DFT results

Q: What does DFT (PBEsol) give for Ni<sub>5</sub>Te<sub>8</sub> (nickel telluride) (#164)?
A: The electronic density of states near the Fermi level (within about 0.4 eV) is 0.597 states/eV per atom.

Task: estimate the DFT (PBEsol) result for MgZnO<sub>2</sub> (magnesium zinc oxide) (#156) (+3% biaxial strain parallel to (11-20), zero out-of-plane strain) (remark: without LO-TO splitting).
Answer: highest-frequency Γ mode without LO–TO splitting 494 cm⁻¹